Within r2SCAN+rVV10, polar orthorhombic (Pca21) ZrO2 with Al on 6.25% of the cation sites and Cl on 3.12% of the anion sites (stress-free, one quasi-random Zr30Al2O62Cl2 cell, uniform polarization reversal with oxygen crossing the cation planes, through Pbcm) is found to have a volume per cation site (at the transition state) of 33.43 Å³ and a theoretical band gap (at the transition state) of 4.09 eV.

A surface Al atom (bonded to 4 O, and to O of the adsorbate; 1.6 Å below the adsorbate-free surface's top heavy atom) beside intact adsorbed EtOH on hydroxylated α-Al2O3(0001) substrate with 5.1 × 10¹⁴ terminal and 5.1 × 10¹⁴ bridging OH groups per cm² (at a coverage of 0.73/nm²) was studied in r2SCAN ΔSCF on r2SCAN+rVV10 geometries (remark: a bond of the surface opens), where its core-level Al 2p3/2 binding-energy shift (relative to the substrate's own line) equals 0.74 eV, its initial-state part of the Al 2p3/2 shift (relative to the substrate's own line) equals 0.40 eV and its final-state (screening) part of the Al 2p3/2 shift (relative to the substrate's own line) equals 0.34 eV.

The reaction N-SiH(NMe2)2* + NH2 → N-SiH(NMe2)(NMeCH2)* + NH3 (hydrogen abstraction by a radical; following N-H* + SiH(NMe2)3 → N-SiH(NMe2)2* + HNMe2; the grafted Si is bonded to one NH of the surface) on β-Si3N4(0001) with 6.0 NH2 and 6.0 NH per nm² (1.50 nm² cell) was studied in HSE06-D3(BJ)//r2SCAN+rVV10 (remark: not checked against measurements), where its reaction energy (from the separated reactants to the separated products) equals -0.76 eV, its reaction energy (from the separated reactants to the adsorbed products, before desorption) equals -0.95 eV and its desorption energy of the gaseous product equals 0.19 eV.

an antiparallel bilayer of CdI2-type ZnBr2 on ZrS2 sliding from AbC AcB to AbC BaC stacking (site order bottom to top, uppercase = anion, coherently strained layers) was studied in r2SCAN+rVV10 (remark: not checked against measurements; the shear stress is rough), where its peak interlayer shear stress (out of AbC AcB stacking) equals 297 MPa.

Within DD-r2SCAN, the point defect Ni_Hf in tetragonal HfSiO4 (No. 141) (spin-polarized, total moment 3 μB at charge state +1 and 2 μB at charge state 0) is found to have a mass-weighted displacement ΔQ between the charge states (+1/0) of 1.89 amu^½ Å and a largest displacement of an atom between the charge states (+1/0) of 0.12 Å.

Within r²SCAN, an O atom (bonded to 2 In and 1 Ga; 2.86 Å from the defect) at an O vacancy (charge +2; the missing O was bonded to 2 In and 1 Ga; nearest metals In at 2.1 Å, In at 2.7 Å, Ga at 3.0 Å, Ga at 3.0 Å and Ga at 3.2 Å) in indium gallium oxide (amorphous, 1 In per 1 Ga) (remark: not checked against measurements; a learned potential made the glass; includes a lasting rearrangement of the glass; without the cell's charged background, about 0.2 eV higher per unit of positive charge; with the core hole its sign may differ) is found to have an initial-state O 1s binding-energy shift (relative to its element's mean in the defect-free film) of 0.01 eV and an initial-state O 1s binding-energy shift (relative to the same atom without the defect) of -0.25 eV.

the gas-phase dissociation SbMe2(NEtMe) → SbMe(NEtMe) + CH3 was studied in CCSD(T)//ωB97X-D3(BJ) (remark: not checked against measurements), where its bond dissociation energy at 0 K equals 2.44 eV.

Within CCSD(T)//ωB97X-D3(BJ), the gas-phase dissociative ionization e⁻ + SnCl3(OMe) → SnCl2(OMe)⁺ + Cl + 2 e⁻ (remark: not checked against measurements) is found to have a thermochemical threshold energy at 0 K of 11.90 eV.

Within HISS, the Si_Hf–Si_Hf center in m-HfO2 (spin-polarized, total moment 1 μB at charge state +1 and 0 μB at charge state 0) (remark: from an extrapolated curve; such barriers missed their lab check, and real ones can be far lower) is found to have a Marcus capture barrier (electron capture at charge +1) of 1.70 eV.

Within ωB97X-D3(BJ), the Si(CH3)3(OH) + H2O → Si(CH3)2(OH)2 + CH4 TS (protolysis, gas phase) (along the singlet reaction coordinate) is found to have a Si-C distance (breaking bond) of 2.22 Å, a Si-C Mayer bond order (breaking bond) of 0.61, a H-O distance (breaking bond) of 1.22 Å, a H-O Mayer bond order (breaking bond) of 0.43, a Si-O distance (forming bond) of 1.90 Å and a Si-O Mayer bond order (forming bond) of 0.71.

Within HSE06 on r2SCAN geometries, an O atom (bonded to 4 In; 3.64 Å from the defect) at interstitial H (charge -1; as a hydroxyl; nearest metals In at 2.6 Å, In at 2.6 Å, Ga at 2.8 Å, Ga at 2.9 Å and In at 2.9 Å) in indium gallium oxide (amorphous, 2 In per 1 Ga) (remark: such values missed their lab check; a learned potential made the glass; it may ionize in a larger cell; metals trap two of the electrons, and in HSE06 such forms are almost never as stable as charge +1; includes a lasting rearrangement of the glass) is found to have a quadrupole coupling C_Q of ¹⁷O of -1.69 MHz.

Within r2SCAN+rVV10 on rescaled rev-vdW-DF2 geometries, a single Sn_Ti substitution 2.2 Å below the (100) surface of TiN (remark: the same calculation in rev-vdW-DF2 missed its lab check on pure metals) is found to have a substitution energy (Sn taken from solid α-Sn, Ti returned to solid Ti) of 7.46 eV and a segregation energy (from the like site 4.2 Å deep, negative if this site is favored) of 0.39 eV.

The band of the O-H stretch of weakly hydrogen-bonded OH bonded to Si (the higher in wavenumber of 2 such; 2 modes per cell) at the reacting site before the step O-H* + SiH3(NiPr2) → O-SiH3* + HNiPr2 on Q³ α-cristobalite SiO2(101) surface (4.9 SiOH nm⁻²) (1.6 nm² surface cell) was studied in r2SCAN+rVV10 (remark: such values missed their lab check in r2SCAN+rVV10), where its harmonic wavenumber (intensity-weighted mean) equals 3773 cm-1 and its harmonic wavenumber with D in place of H equals 2747 cm-1.

Within r2SCAN-D4/SMD//B3LYP-D4, the aqueous oxidation of the Si-As bond of SiH2(OH)-AsH2 (a cluster model of arsenic-doped silicon) by H2O2 with NH3 (microsolvated by 3 additional waters, 1 M etchant with its components preassociated, oxidation via a stepwise route) (remark: this method missed its lab check; the change with temperature is unreliable) is found to have a log10 of the Eyring rate per bond in s⁻¹ (80 °C, 1 mol/L of preassociated etchant) of 5.8.

a restructured fluorinated hexagonal-La2O3(0001) slab with F, after exchanging 5.0 O per nm² for 2 F each (1.20 nm² supercell) was studied in rev-vdW-DF2//r2SCAN+rVV10, where its shift of the vacuum level from the unmodified surface (against the potential deep in the slab) equals 0.60 eV.

an additional B atom in a-Ti42Si8N50 (in one cell, at the most stable site, with nearby atoms N 1.50, N 1.50, Si 2.10, Ti 2.40, Ti 2.81, Ti 2.96, Ti 2.97 Å away, without zero-point energy) was studied in r²SCAN (remark: not checked against measurements; the glass itself settled at a site, which makes this unsure; a cell of the glass isn't fully settled; a learned potential made the glass), where its solution energy at the most stable site (per atom, from α-rhombohedral B) equals -0.91 eV.

Dissolved Hf in Ta2N (P-31m) (rich limits set by the pure elements or spontaneous vacancies, ignoring other compounds) was studied in RPBE on r2SCAN geometries (remark: the same calculation in r2SCAN missed its lab check), where its equilibrium activation energy of diffusion by Ta vacancies, from its most stable site (Ta-rich) equals 5.70 eV and its equilibrium activation energy of diffusion by Ta vacancies, from its most stable site (N-rich) equals 4.53 eV.

Within RPBE, RuSi (Pm-3m) (in tension along [221], other stresses relaxed) (remark: the same calculation in r2SCAN missed its lab check; in r2SCAN an instability sets in before the peak) is found to have an ideal tensile strength (first peak of the true stress) of 19.5 GPa.

Within r²SCAN, an O atom (bonded to 4 In; 3.33 Å from the defect) at an O vacancy holding one H (charge +1; as H on metal; the missing O was bonded to 2 In and 1 Zn; nearest metals Zn at 1.9 Å, In at 2.2 Å, In at 2.6 Å, Zn at 2.7 Å and In at 3.3 Å) in indium zinc oxide (amorphous, 5 In per 1 Zn) (remark: not checked against measurements; a learned potential made the glass; includes a lasting rearrangement of the glass; without the cell's charged background, about 0.2 eV higher per unit of positive charge; with the core hole its sign may differ) is found to have an initial-state O 1s binding-energy shift (relative to its element's mean in the defect-free film) of -0.16 eV and an initial-state O 1s binding-energy shift (relative to the same atom without the defect) of -0.09 eV.

Within PBEsol on r2SCAN geometries, vacancy-mediated iridium diffusion in cubic ZrN (No. 225) (substitutional on the Zr site, paired with V_Zr) (remark: not checked against measurements) is found to have a solute-vacancy binding energy (positive if they attract) of 0.11 eV.

The point defect Ag_Mg in B1 MgO (spin-polarized, total moment 2 μB at charge state +1 and 1 μB at charge state 0) was studied in HISS, where its mass-weighted displacement ΔQ between the charge states (+1/0) equals 1.36 amu^½ Å and its largest displacement of an atom between the charge states (+1/0) equals 0.17 Å.

A free-standing (11-20) nanofilm (thickness 1.13 nm) of hexagonal MoP (No. 187) (slab of 7 atomic layers, ordered O adlayer (5.6 atoms/nm²) on the top surface, 300 K, transport along [1-100]) was studied in PBEsol + non-self-consistent spin-orbit coupling on rescaled r2SCAN geometries (remark: not checked against measurements; functionals differ widely on its moments; run without spin, though it may be magnetic), where its ballistic conductance per width (Fermi level shifted by -0.2 eV) equals 4.50 G₀/nm, its ballistic conductance per width (Fermi level shifted by -0.1 eV) equals 4.08 G₀/nm, its ballistic conductance per width (Fermi level shifted by +0.1 eV) equals 3.87 G₀/nm and its ballistic conductance per width (Fermi level shifted by +0.2 eV) equals 3.63 G₀/nm.

Within DD-r2SCAN, the point defect H_i in cubic BAs (spin-polarized, total moment 0 μB at charge state +1 and 1 μB at charge state 0) (remark: such barriers missed their lab check, and real ones can be far lower) is found to have a Marcus capture barrier (electron capture at charge +1) of 1.26 eV, a classical capture barrier from the configuration-coordinate curves (hole capture at charge 0) of 0.50 eV and a Marcus capture barrier (hole capture at charge 0) of 0.14 eV.

Within PBEsol on HSE06 geometries, a substitutional vanadium atom in cubic diamond (C) (charge -1, spin 1, about Td symmetry, nucleus: C with 4 C at 1.52 to 1.55 Å, 3.92 Å from the atom with the most spin, mean of 12 alike) is found to have an isotropic ¹³C hyperfine coupling a of -0.12 MHz, an axial ¹³C hyperfine coupling b (A∥ = a + 2b) of 0.33 MHz and a net spin on the atom (in its Voronoi cell) of 0.002 electrons.

Within HSE06 on r2SCAN geometries, an O atom (bonded to 2 Ga and 1 Zn; 3.20 Å from the defect) (the higher in coupling of 2 such) at an O vacancy (charge +2; the missing O was bonded to 3 Ga; nearest metals Ga at 1.9 Å, Ga at 1.9 Å, Ga at 2.1 Å, Ga at 3.2 Å and Zn at 3.5 Å) in gallium zinc oxide (amorphous, 2 Ga per 1 Zn) (remark: such values missed their lab check; a learned potential made the glass; includes a lasting rearrangement of the glass) is found to have a quadrupole coupling C_Q of ¹⁷O of 5.52 MHz.

An O atom (bonded to 4 In; 2.59 Å from the defect) at an O vacancy (charge 0; the missing O was bonded to 4 In; nearest metals In at 1.7 Å, In at 2.0 Å, In at 2.3 Å, In at 2.7 Å and In at 3.4 Å) in amorphous In2O3 was studied in LAK on r2SCAN geometries (remark: such values missed their lab check; a learned potential made the glass), where its quadrupole coupling C_Q of ¹⁷O equals 3.84 MHz.

An ordered monolayer of the carboxylic acid C13H10O2 (R-COOH → RCOO* + H*, R = biphenyl-4-yl, H* on a surface anion) on bare AlN(10-10) (4.32 molecules per nm², 2 per cell) was studied in rev-vdW-DF2 (remark: this kind of calculation missed its lab check; such tilts were far too large), where its mean tilt of the tails from the surface normal equals 27 degrees.

An O atom (neighbours Ga at 1.85 Å (which has 4 O), Ga at 1.94 Å (5 O), Ga at 2.05 Å (5 O); 2.5 Å from the defect) at an O vacancy (charge +2; the missing O was bonded to 3 Ga; nearest metals Ga at 2.2 Å, Ga at 2.5 Å, Ga at 2.5 Å, Ga at 3.0 Å and Ga at 3.6 Å) in a-Ga2O3 was studied in LAK on r2SCAN geometries (remark: such values missed their lab check; a learned potential made the glass), where its quadrupole coupling C_Q of ¹⁷O equals -5.20 MHz and its field-gradient asymmetry η equals 0.87.

Within r2SCAN+rVV10, the added Al atom (originally bonded to 5 F) carrying 2 dmae (the surface has 2 F fewer; dmae = 2-dimethylaminoethoxide) on α-AlF3(01-12) plus one AlF3 unit (1.92 nm² supercell) is found to have a Bader charge of the Al atom of 2.62 e, a total Bader charge of the ligands of -1.55 e, an outward displacement of the Al atom of -0.14 Å, a length of the Al atom's shortest bond to the surface of 1.87 Å and a number of the Al atom's remaining bonds to the surface of 3.

Within PBE0-D3(BJ)//ωB97X-D3(BJ), the reactant complex of the gas-phase abstraction SiH(N(CH3)2)3 + Br → Si(N(CH3)2)3 + HBr (2S+1 = 2) (remark: not checked against measurements) is found to have an enthalpy at 298 K relative to the separated reactants of -66.3 kJ/mol.

Within DD-PBE0 on HSE06 geometries, the S_Ge–V_Ge center in α-Ge (at the measured lattice, charge +1, spin 1/2, about Cs symmetry, nucleus: Ge with 4 Ge at 2.44 to 2.48 Å, 5.85 Å from the atom with the most spin, mean of 2 alike) (remark: probably depends on the cell's size; sensitive to the k-mesh; rough, as it's sensitive to the k-mesh; the isotropic part lacks core polarization) is found to have an isotropic ⁷³Ge hyperfine coupling a of -8.62 MHz and an axial ⁷³Ge hyperfine coupling b (A∥ = a + 2b) of -2.11 MHz.

an unsupported (111) nanosheet comprising 6 cationic layers of m-HfO2 (P21/c) (2 substitutional Al (surface-layer Hf site) and 1 V_O per 49 Å² supercell, clean slab) was studied in r2SCAN on r2SCAN+rVV10 geometries (remark: the same calculation in r2SCAN+rVV10 missed its lab check), where its segregation energy from the film's middle (negative if favorable) equals -0.965 eV per Al.